DFT results

Calculations on LiEuAlF6 [No. 163] with r2SCAN+U, with Eu²⁺ and U = 5 eV yield a position of the lowest unoccupied 4f level (r2SCAN+U) of 15.3 eV and a position of the highest occupied 4f level (r2SCAN+U) of 4.5 eV.
Calculations on LiEuCl3 [Pnma] with r2SCAN+U, with Eu²⁺ and U = 5 eV yield a position of the lowest unoccupied 4f level (r2SCAN+U) of 11.7 eV and a position of the highest occupied 4f level (r2SCAN+U) of 1.2 eV.
Calculations on Eu2RhPd [No. 225] with r2SCAN+U, with Eu²⁺ and U = 5 eV yield a position of the lowest unoccupied 4f level (r2SCAN+U) of 9.3 eV and a position of the highest occupied 4f level (r2SCAN+U) of -0.8 eV.
Calculations on CaEu(CO3)2 [Pmn21] with r2SCAN+U, with Eu²⁺ and U = 5 eV yield a position of the lowest unoccupied 4f level (r2SCAN+U) of 13.0 eV and a position of the highest occupied 4f level (r2SCAN+U) of 2.3 eV.
With r2SCAN+U, with Eu²⁺ and U = 5 eV, we obtain for Eu3Bi2Te2S4 [No. 166] a position of the lowest unoccupied 4f level (r2SCAN+U) of 9.7 eV and a position of the highest occupied 4f level (r2SCAN+U) of -0.6 eV.
Calculations on EuTeS3 [No. 11] with r2SCAN+U, with Eu²⁺ and U = 5 eV yield a position of the lowest unoccupied 4f level (r2SCAN+U) of 9.9 eV and a position of the highest occupied 4f level (r2SCAN+U) of -0.4 eV.
Calculations on LiEuYF6 [No. 149] with r2SCAN+U, with Eu²⁺ and U = 5 eV yield a position of the lowest unoccupied 4f level (r2SCAN+U) of 15.4 eV and a position of the highest occupied 4f level (r2SCAN+U) of 4.6 eV.
Calculations on EuBeF4 [No. 141] with r2SCAN+U, with Eu²⁺ and U = 5 eV yield a position of the lowest unoccupied 4f level (r2SCAN+U) of 15.6 eV and a position of the highest occupied 4f level (r2SCAN+U) of 4.7 eV.